First-principles data

Q: What does r2SCAN+rVV10 give for In1 Li1 Mg1 O3 [No. 44]?
A: The density is 5.30 g/cm³, the E_hull (compound itself excluded from the hull) is 12 meV per atom and the cohesive energy (E_coh) is 4.77 eV atom⁻¹.

Q: What does r²SCAN give for Pr3 Pt4 [No. 148] (remark: 4f levels left out)?
A: The calculated E_g is 0.00 eV.

Task: estimate the r2SCAN+U result for β-NiB4O7.
Answer: highest magnetic moment on any atom 1.71 μ_B, saturation magnetic polarisation J_s 0.00 T and energetic preference for ferromagnetism over the lowest-lying alternative ordering -2 meV per magnetic atom

Q: What does r2SCAN+rVV10 give for ordered CdTe0.25Se0.75 [No. 121]?
A: The average volume per atom is 29.9 Å³/atom.

Task: estimate the r²SCAN result for Ca3Pt7Si4 [C2/m].
Answer: magnetization M 0.00 μ_B/atom

Task: estimate the r²SCAN result for Cd2 Hg1 Te3 [No. 36].
Answer: average volume per atom 35.4 Å³/atom

Q: What does r2SCAN+DMFT at 600 K with a fixed double counting give for Mn1 Ti2 [No. 139] (double counting: fixed, bands: r2scan, kelvin: 600, wavelength: 5000)?
A: The calculated paramagnetic-state gap in the dynamical mean-field theory calculation of optical properties is 0.0 eV, the reflectance at a wavelength of 5000 nm from dynamical mean-field theory is 91 %, the DMFT absorption coefficient at 5000 nm is 35.5 per μm, the conductivity spectral weight from 0 to 0.5 eV in DMFT, normalised to its band-theory value is 90 %, the α_sol (flat surface, DMFT) is 41.5 % and the T_vis of a 10 nm metal film from DMFT is 13 %.

Task: estimate the r²SCAN result for In2 O7 Ti2 [No. 12].
Answer: r2SCAN high-frequency relative permittivity 4.18